Calculated properties

RPBE//rev-vdW-DF2 run on loss of one H atom from adsorbed Mo(CH₂CHCHCH₂)₃ to the Mo(110) surface, leaving Mo(CH₂CHCHCH₂)₂(CH₂CHCCH₂)* and H*, at an oxygen precoverage of 11.4 atoms per nm², 1.75 nm² surface supercell (remark: the layer has a lower arrangement that the search missed; the barrier may be far too high, as the path may not begin at the reactant's lowest pose; the layer rearranges into a higher form than its reference, and a lower one may exist; the clean surface was searched harder than the layer; it binds differently on the clean surface) finished: change in apparent activation energy relative to the clean surface, both measured from the gas phase = 3.85 eV
r²SCAN run on interstitial-type H defect near the boundary of non-crystalline La₂O₃ on non-crystalline SiO₂, layer: amorphous La₂O₃, distance from interface 2: 1.6 Å, bonded atoms: 1 La + 1 O (charge +1), 4 La (charge -1) (remark: one site in one model; shallow levels aren't counted; includes a wider rearrangement of the stack; its depth differs with its charge) finished: stable charge state q at E_F = E_V (amorphous La₂O₃) = 1 e, most stable charge state when E_F lies at the CBM of a-La₂O₃ = -1 e
rev-vdW-DF2 run on Ge(100)-(2×1):H,SH (one of each per dimer, SH at the same end of every dimer in a row), band of the S-H stretch of SH bonded to Ge (one mode per cell) at the reacting site before the step S-H* + SiMe3(NMe2) → S-SiMe3* + HNMe2, 1.3 nm² supercell finished: bond length averaged over the stretching bonds = 1.359 Å
rev-vdW-DF2 run on Zr(CH₃)Cl₃_ads + H_ads → ZrCl₃_ads + CH₄_ads on the Al-terminated D023-ZrAl₃(110) surface (remark: this method puts whole depositions too far uphill) finished: ΔE of reaction with adsorbates at infinite separation = 0.36 eV
r²SCAN+rVV10 run on amorphous SiOCN with 11% H (modelled as Si40O40N18C10H14), reaction Si-O + HBr → Si-Br + H-O of one molecule with one Si-O bond, at one 1.67 Å bond picked for a low product, with the attacked Si bonded to 3 O and 1 C, and the leaving O to 2 Si at an angle of 153° to the bond, before the molecule comes (remark: the glass is a bond-switching model) finished: Bader charge on the attacked Si atom = 3.13 e, net Bader charge on the departing O = -1.63 e
HSE06 ΔSCF on r²SCAN+rVV10 geometries run on α-cristobalite SiO₂ (101) with silanol number α_OH = 4.9 nm⁻² (single silanols), Cl atom (in Cl2Si; bonded to Si; accepting an H bond from O; one of 2 alike) of the adsorbed product of the step O-H* + O-SiCl3* → (O)2SiCl2* + HCl (earlier: SiCl4 binds at O-H and loses Cl as HCl), adsorbed at a surface density of 0.61 × 10¹⁴ per cm² (remark: its lab check passed, but had no case like this; the product may have lower forms) finished: Cl 2p3/2 binding energy (referenced to the vacuum level of the adsorbate-free surface, calibrated to one measured line) = 206.47 eV
HSE06 ΔSCF on r²SCAN+rVV10 geometries run on clean GaN(101̄0) surface, F atom (bonded to Mo; F-Mo 1.82 Å; one of 2 alike) of intact adsorbed MoF6, adsorbed at a surface density of 1.01 × 10¹⁴ per cm² (remark: its lab check passed, but had no case like this; less sure, as electrons probably drifted into a level that the hole pulls down) finished: F 1s binding energy (referenced to the vacuum level of the adsorbate-free surface, calibrated to one measured line) = 690.04 eV
HSE06 on r²SCAN geometries run on amorphous-phase Ga₂O₃, O atom (bonded to 3 Ga; 2.64 Å from the defect) at an O vacancy holding one H (charge +1; as H on metal; the missing O was bonded to 3 Ga; nearest metals Ga at 1.9 Å, Ga at 2.0 Å, Ga at 2.4 Å, Ga at 2.8 Å and Ga at 3.6 Å) (remark: such values missed their lab check; a learned potential made the glass) finished: NQCC C_Q for ¹⁷O = 6.13 MHz
HSE run on elemental silicon (Si), sulfur–boron defect pair (S_{Si}–B_{Si}), total spin moment of 0 μB in the +1 charge state and 1 μB in the 0 charge state (remark: such barriers missed their lab check, and real ones can be far lower) finished: Marcus electron-capture barrier, q = +1 = 0.36 eV
TASK run on interstitial-type H defect near the boundary of non-crystalline Al₂O₃ on non-crystalline Si₃N₄, depth of 4.0 Å in amorphous Si₃N₄ from interface 2, 1 N neighbor(s) in charge state +1, 1 N neighbor(s) in charge state -1 (remark: one site in one model; shallow levels aren't counted; the H stays a proton, with its electrons on the stack's own atoms) finished: stable charge state q at E_F = E_V (amorphous Si₃N₄) = 1 e, most stable charge state when E_F lies at the CBM of a-Si₃N₄ = -1 e
ωB97M-V/C-PCM//B3LYP-D4 run on aqueous-phase scission of the silicon–oxygen bond in Si(OH)₂F-OSiH₃ (a molecular model for SiO₂) by the HF₂⁻ ion, associative attack at 1 molar etchant, with 4 more water molecules included explicitly (remark: this method missed its lab check) finished: ΔG_RC relative to isolated reactants (T = 25 °C) = 5.2 kJ/mol, free energy of the Si–F bond-forming transition state TS1 relative to the isolated reactants at 25 °C = 26.1 kJ/mol, relative free energy ΔG of the adduct IM1 at 25 °C (separated reactants taken as zero) = 4.0 kJ/mol, ΔG(separated reactants → adduct Int2) at 25 °C = 31.8 kJ/mol, ΔG(TS3, Si–O cleavage) vs. separated reactants at 25 °C = 32.3 kJ/mol, ΔG_PC relative to isolated reactants (T = 25 °C) = -7.0 kJ/mol
r²SCAN+rVV10//rev-vdW-DF2 run on the reaction HfI4* → HfI3* + I* on Hf/N-terminated HfN(100) (remark: the same calculation in rev-vdW-DF2 missed its lab check) finished: forward activation barrier from the adsorbed reactant = 0.59 eV, E_a,app (from the gas-phase reactant) = -4.91 eV